{"formula": "H/Si(110)", "case": "reaction SnH4(g) + H* → SnH3* + H2(g) (exchange with a surface group; the molecule's Sn atom gives one of its own H atoms to the leaving group, and takes the surface's) at a surface Si atom, 1.25 nm² supercell", "xc": "RPBE//r2SCAN+rVV10", "remark": "not checked against measurements", "E_ads before reaction (negative = bound) [eV]": 0.10, "reaction energy after desorption of the gaseous product, relative to the separated reactants [eV]": -0.06, "ΔE_rxn from the separated reactants to the adsorbed products, prior to desorption [eV]": -0.05, "desorption energy E_des (gaseous product) [eV]": -0.01}
{"formula": "amorphous SiO2 with 4.1 Si-CH3 per nm²", "case": "etch step (*O)2Si(CH3)2 + HF(g) → (*O)2SiF(CH3) + CH4(g) (HF replacing CH3), at the Si that starts bonded to O at 1.64, O at 1.65, C at 1.84 and C at 1.85 Å, whose 1.84 Å bond breaks, 1.45 nm² cell", "xc": "RPBE//r2SCAN+rVV10", "remark": "not checked against measurements; one patch of a glass that a learned potential made; one site of one small amorphous model", "adsorption energy E_ads before reaction (negative = exothermic) [eV]": -0.18}